Calculated properties

According to GGA-PBE, a neutral vanadium vacancy (Vac<sub>V</sub>) in scheelite lutetium orthovanadate (24-atom cell) has a net spin magnetisation per cell of 5 μB and a highest spin moment of any atom of 0.787 μB.
According to GGA-PBEsol, the (11-20) surface of BiYO3 [P3m1] (7.5 Å film) (remark: doubtful: it includes the strain energy of another functional's geometry) has a surface energy per unit area of 0.60 J/m2.